Q: What does DFT (r2SCAN) give for ZrO2 (P42/nmc)?
A: The shear modulus (Hill average) is 73.48 GPa, the Young's modulus (Hill average) is 195.3 GPa, the elastic constant C11 is 378.6 GPa, the elastic constant C12 is 227.9 GPa, the elastic constant C13 is 64.75 GPa and the elastic constant C33 is 303.4 GPa.
As measured, ZrO2 (P42/nmc) has a Young's modulus of 214 GPa (tetragonal, ceramic, unirradiated, near-surface layer, nanoindentation). As measured, ZrO2 (phase not stated) has a shear modulus of 95 GPa (ceramic, 298 K, dense, CaO-stabilised).

Task: estimate the MACE-MPA-0+D3(BJ) (machine-learned potential) result for HfZrNiS4 (Cm, monoclinic).
Answer: shear modulus (Hill average) 44.46 GPa, Young's modulus (Hill average) 114.8 GPa, highest zone-centre vibration of the computed cell 385.9 cm⁻¹, energy of mixing from Zr2NiS4 and Hf2NiS4 in the Cm structure -0.160 meV/atom, Poisson's ratio (Hill average) 0.291 and longitudinal speed of sound in a polycrystal 5.074 km/s

Q: What does MACE-MPA-0 (machine-learned potential) give for Zr2In (P63/mmc, hexagonal)?
A: The shear modulus (Hill average) is 47.65 GPa, the Young's modulus (Hill average) is 123.0 GPa, the elastic constant C11 is 154.9 GPa, the elastic constant C12 is 77.80 GPa, the elastic constant C13 is 52.26 GPa and the elastic constant C33 is 206.2 GPa.

Q: What does PET-OMAD-S (machine-learned potential) give for MgZn5Te6 (P3m1, trigonal)?
A: The shear modulus (Hill average) is 20.31 GPa, the Young's modulus (Hill average) is 53.07 GPa, the elastic constant C11 is 74.70 GPa, the elastic constant C12 is 34.48 GPa, the elastic constant C13 is 26.75 GPa and the elastic constant C33 is 85.82 GPa.

Task: estimate the MACE-MPA-0 (machine-learned potential) result for MgAs2S6 (C2/m, monoclinic).
Answer: shear modulus (Hill average) 10.63 GPa, Young's modulus (Hill average) 26.24 GPa, Poisson's ratio (Hill average) 0.234, longitudinal speed of sound in a polycrystal 3.250 km/s, transverse speed of sound in a polycrystal 1.915 km/s and elastic Debye temperature 221.1 K

Task: estimate the DFT-PBEsol result for In2Al3As4Bi (R3m, rhombohedral).
Answer: shear modulus (Hill average) 27.61 GPa, Young's modulus (Hill average) 71.41 GPa, elastic constant C11 98.71 GPa, elastic constant C12 40.89 GPa, elastic constant C13 32.19 GPa and elastic constant C33 110.0 GPa

Task: estimate the MACE-MPA-0 (machine-learned potential) result for InAl3P2Sb2 (C2).
Answer: shear modulus (Hill average) 31.43 GPa, Young's modulus (Hill average) 81.30 GPa, Poisson's ratio (Hill average) 0.293, Vickers hardness (empirical estimate) 4.746 GPa, longitudinal speed of sound in a polycrystal 5.179 km/s and transverse speed of sound in a polycrystal 2.802 km/s

Q: What does SevenNet-0+D3(BJ) (machine-learned potential) give for AgAlP2Se5S (P1, triclinic)?
A: The shear modulus (Hill average) is 9.66 GPa, the Young's modulus (Hill average) is 25.66 GPa and the Poisson's ratio (Hill average) is 0.328.

Q: What does PET-OMAD-S (machine-learned potential) give for PbGe3Si (Imm2, orthorhombic)?
A: The shear modulus (Hill average) is 21.89 GPa, the Young's modulus (Hill average) is 57.92 GPa, the Poisson's ratio (Hill average) is 0.323, the longitudinal speed of sound in a polycrystal is 3.759 km/s, the transverse speed of sound in a polycrystal is 1.921 km/s and the elastic Debye temperature is 218.0 K.

Q: What does MACE-MPA-0+D3(BJ) (machine-learned potential) give for La2PdZnO6 (R-3, rhombohedral)?
A: The shear modulus (Hill average) is 51.42 GPa, the Young's modulus (Hill average) is 139.0 GPa, the elastic constant C11 is 231.7 GPa, the elastic constant C12 is 146.1 GPa, the elastic constant C13 is 111.5 GPa and the elastic constant C33 is 213.9 GPa.

Q: What does DFT-PBEsol give for Cu2HgGeS2Se2 (C2, monoclinic)?
A: The shear modulus (Hill average) is 26.30 GPa, the Young's modulus (Hill average) is 70.36 GPa, the Poisson's ratio (Hill average) is 0.338, the longitudinal speed of sound in a polycrystal is 4.181 km/s, the transverse speed of sound in a polycrystal is 2.070 km/s and the elastic Debye temperature is 250.5 K.

Task: estimate the DFT-PBEsol result for InGa2Al2Sb5 (R3m, rhombohedral).
Answer: shear modulus (Hill average) 26.97 GPa, Young's modulus (Hill average) 68.55 GPa, elastic constant C11 89.35 GPa, elastic constant C12 32.14 GPa, elastic constant C13 27.22 GPa and elastic constant C33 97.40 GPa